Simulation summary

h-BN (P6_3/mmc, No. 194), carbon-nitrogen pair (CB–NB), at the measured lattice, charge 0, spin 1/2, about C1 symmetry, nucleus: B with 3 N at 1.46 to 1.48 Å, 2.5 Å from the atom with the most spin
functional: PBEsol on HSE06 geometries
a_iso(¹¹B): 12.9 MHz
¹¹B anisotropic hyperfine constant b (A∥ = a + 2b): 3.97 MHz
CQ(¹¹B): 2.89 MHz
Voronoi spin population of the atom: 0.059 electrons

out-diffusion of N at Si-terminated C49-TiSi2(021), axes a < c < b, the most weakly bound atom of an adsorbed layer of 4.9 N atoms/nm² (4 per cell), with the others left on the surface, from its most stable site 2.37 to 4.73 Å deep to that up to 2.37 Å deep
functional: BEEF-vdW on rescaled rev-vdW-DF2 geometries
remark: not checked against measurements; the real surface would probably be partly covered by its own adatoms; a lower minimum on the inner side makes the barrier from there higher
overall barrier height excluding zero-point energy: 1.34 eV

Cl_i in a-In-Ga-Zn-O (In:Ga:Zn = 5:1:6), site-averaged, EF at the CBM, relative to ½Cl2
functional: HSE06 (relaxed in HSE06)
remark: a learned potential made the glass; not checked against measurements
defect formation energy, q = -1: -0.57 eV

sphalerite (ZnS), interstitial germanium (Ge_i), at the lowest point of the migration energy curve
functional: DD-r²SCAN
remark: a rival form or path lies close; not checked against measurements
relaxation volume in charge state 0: 31.7 Å³

protolytic elimination of HF from RuOClF3 + HCl to form RuOCl2F2 in the gas phase
functional: transition-state theory with Eckart tunneling on ωB97M-V//ωB97X-D3(BJ)
remark: this method missed its lab check on rates
log10 of the high-pressure-limit rate constant (cm³ molecule⁻¹ s⁻¹) at 100 °C: -19.3
log10 of the high-pressure-limit rate constant (cm³ molecule⁻¹ s⁻¹) at 200 °C: -18.1
log10 of the high-pressure-limit rate constant (cm³ molecule⁻¹ s⁻¹) at 300 °C: -17.3
log10 of the high-pressure-limit rate constant (cm³ molecule⁻¹ s⁻¹) at 400 °C: -16.7

protolytic elimination of HF from Mo(OH)F5 + H2O to form Mo(OH)2F4 in the gas phase
functional: PBE0-D3(BJ)//ωB97X-D3(BJ)
remark: the same calculation in ωB97M-V missed its lab check on activation energies
enthalpy barrier at 298 K with respect to the free reactants on the singlet potential energy surface: 47.3 kJ/mol

zincblende Ge0.5Si0.5, interstitial iron (Fe_i), ordered structure, charge state +1, 3 unpaired electrons
functional: r²SCAN
remark: rough, as its electronic state depends on the k-points
d(Fe–Si) for the 3 closest Si atoms: 2.44 angstrom
stretching force constant between iron and each of its 3 nearest silicon atoms: 3.0 eV/Å²
distance between Fe and its 4th closest Si neighbour: 2.47 angstrom
bond-stretching force constant k between Fe and its 4th closest Si atom: 3.3 eV/Å²
d(Fe–Ge) for the 3 closest Ge atoms: 2.76 angstrom
stretching force constant between iron and each of its 3 nearest germanium atoms: 1.1 eV/Å²

cubic GaP, silicon-vacancy pair (SiGa–VGa), charge -1, spin 1/2, about C1 symmetry, nucleus: P with 4 Ga at 2.36 to 2.40 Å, 3.84 Å from the atom with the most spin
functional: r²SCAN on HSE06 geometries
Voronoi spin population of the atom: 0.045 electrons

luzonite-type Ga0.75Al0.25As, aluminum-site titanium (TiAl), atomically ordered alloy
functional: DD-RSH-CAM
remark: this method missed its lab check
maximum stable charge state: 1 e
lowest thermodynamically stable charge state: -1 e

ZrN (Fm-3m, No. 225), B at a vacancy trap on the N sublattice, nearest neighbors of B: 6 Zr
functional: r²SCAN
remark: not checked against measurements
Eb of interstitial B to the vacancy (no ZPE, Eb > 0 for attraction): 4.72 eV
interstitial B–vacancy binding energy including zero-point energy (positive = attractive): 4.73 eV

amorphous InGaZnO4 with 6.9 OH per nm², band of the O-H stretch of hydrogen-bonded OH bonded to In and Zn (one mode per cell) at the reacting site before the step O-H* + AlMe3 → O-AlMe2* + CH4, 1.2 nm² cell
functional: r²SCAN+rVV10
remark: such values missed their lab check in r2SCAN+rVV10; one small patch, and a learned potential made the glass
harmonic vibrational frequency: 3684 cm^-1
harmonic frequency ω of the deuterated analog (D for H): 2683 cm^-1

α-quartz GeO2 (P3121), Hf on Ge's site next to a vacancy of O, in its lowest form at each charge
functional: r²SCAN
remark: not checked against measurements
relaxation volume for q = +2, EF at the VBM: 7.1 Å³
relaxation volume of the defect with charge +2, electron chemical potential at the CBM: 20.4 Å³
dΔE_f/dε for (001) in-plane biaxial strain (positive in tension), q = +2, εF = 0 at the VBM: 17 meV/%
strain derivative of the defect formation energy for uniaxial stress along [100] (tensile strain positive), charge state +2, EF at the VBM, minimum over defect orientations: 1 meV/%
max ∂E_form/∂ε for [100] uniaxial stress, tension positive, maximum taken over orientations, charge state q = +2, εF = VBM: 13 meV/%